Simulation summary

chlorinated α-Al2O3(0001), with 5.1 terminal Cl and 5.1 bridging OH per nm², reaction O-H* + AlMe2(OiPr) → O-AlMe(OiPr)* + CH4 (first ligand exchange), 1.37 nm² cell; rev-vdW-DF2//r²SCAN+rVV10 (remark: not checked against measurements); E_ads before reaction (negative = bound) -1.14 eV; reaction energy after desorption of the gaseous product, relative to the separated reactants -2.06 eV; reaction energy ΔE, separated reactants → separated products, at the most favorable site found -2.52 eV; pre-desorption reaction energy, from separated reactants to adsorbed products -2.15 eV; energy needed to release the adsorbed product into the gas phase 0.09 eV
α-cristobalite SiO2(101) with 4.9 single Si-OH groups per nm², reaction O-Co(C5H5)* + N2H4 → O-Co(NHNH2)* + CpH (co-reactant's ligand exchange; following O-H* + CoCp2 → O-Co(C5H5)* + CpH; the grafted Co is bonded to one O and one OH of the surface), cell cross-section 1.63 nm² parallel to the surface; RPBE//r²SCAN+rVV10 (remark: not checked against measurements; its electronic state is in doubt; the reference surface isn't in its lowest form); E_ads before reaction (negative = bound) -0.99 eV; reaction energy ΔE, separated reactants → separated products, at the most favorable site found 1.15 eV; pre-desorption reaction energy, from separated reactants to adsorbed products -0.30 eV
Si(111) with every top Si atom bearing a single H, etch step (*Si)SiI3 + I(g) → *Si• + SiI4(g) (I• breaking the last Si-Si back bond; once the site has reacted with 2 HI), simulation cell with a 1.15 nm² cross-section parallel to the surface; r²SCAN+rVV10 (remark: not checked against measurements; without the halogen atom's spin-orbit coupling); E_ads before reaction (negative = bound) -0.61 eV
HfF4 surface with (100) orientation, ligand transfer F* + AlCl(CH3)2 → Cl* + AlF(CH3)2, which hands Cl to a top Hf atom (originally bonded to 6 F; already with 1 Cl in place of as many F), simulation cell with a 1.52 nm² cross-section parallel to the surface; ωB97M-V//r²SCAN+rVV10 (remark: not checked against measurements); E_ads before reaction (negative = bound) -1.86 eV; ΔEr from isolated reactants to desorbed products 0.25 eV; energy of the adsorbed product state with respect to the separated reactants -1.40 eV; energy of the desorbed gaseous product relative to its adsorbed state 1.65 eV